Formula  Space group  Case  Method  Lowest zone-center optical phonon frequency (negative if imaginary) [cm-1]
tetragonal ThAu2Al2  #129  (110) in-plane biaxial strain of -0.75%  r²SCAN  56.59